uncovered W(100) substrate, one impact of a neutral 15 eV He atom, incident along the normal, on a line that passes 1.27 Å from W at the top and 1.01 Å from W 1.5 Å below the top, slab at 0 K, at the moment of the greatest force on the projectile
functional: RPBE on r²SCAN geometries
remark: not checked against measurements; one trajectory, not a mean
potential energy referenced to the undisturbed surface and a distant projectile: 13.85 eV

uncovered Cu(111) substrate, one impact of a neutral 25 eV Ar atom, incident along the normal, on a line that passes 0.71 Å from Cu at the top and 1.90 Å from Cu at the top, slab at 0 K, at the moment of the greatest force on the projectile
functional: RPBE on r²SCAN geometries
remark: not checked against measurements; one trajectory, not a mean
potential energy referenced to the undisturbed surface and a distant projectile: 14.94 eV

bare Pt(111), one impact of a neutral 14.3 eV Xe atom, incident at 45° from the normal, on a line that passes 0.88 Å from Pt at the top and 1.29 Å from Pt at the top, slab at 0 K, at the moment of the greatest force on the projectile
functional: r²SCAN+rVV10 on r²SCAN geometries
remark: not checked against measurements; one trajectory, not a mean
potential energy referenced to the undisturbed surface and a distant projectile: 6.56 eV

surface obtained by adding 13.5 F atoms per nm² to pristine Si(100) with tilted dimers in p(2×2) order, one impact of a neutral 25 eV Ar atom, incident along the normal, on a line that passes 1.99 Å from F 0.9 Å above the top and 1.23 Å from F 0.2 Å below the top, slab at 0 K, at the moment of the greatest force on the projectile
functional: RPBE on r²SCAN geometries
remark: not checked against measurements; one trajectory, not a mean
potential energy referenced to the undisturbed surface and a distant projectile: 6.54 eV

uncovered Mo(110) substrate, one impact of a neutral 15 eV Ar atom, incident along the normal, on a line that passes 0.87 Å from Mo at the top and 0.84 Å from Mo 2.1 Å below the top, slab at 0 K, at the moment of the greatest force on the projectile
functional: RPBE on r²SCAN geometries
remark: not checked against measurements; one trajectory, not a mean
potential energy referenced to the undisturbed surface and a distant projectile: 10.30 eV

graphite(0001), one impact of a neutral 42 eV Ar atom, incident along the normal, on a line that passes 0.70 Å from C at the top and 0.72 Å from C at the top, slab at 0 K, at the moment of the greatest force on the projectile
functional: RPBE on r²SCAN geometries
remark: not checked against measurements; one trajectory, not a mean
potential energy referenced to the undisturbed surface and a distant projectile: 20.10 eV

HfO2(-111) (monoclinic, clean surface), one impact of a neutral 35 eV Ar atom, incident along the normal, on a line that passes 0.80 Å from O 1.2 Å below the top and 1.59 Å from Hf 1.2 Å below the top, slab at 0 K, at the moment of the greatest force on the projectile
functional: HSE06 on r²SCAN geometries
remark: not checked against measurements; one trajectory, not a mean
potential energy referenced to the undisturbed surface and a distant projectile: 16.72 eV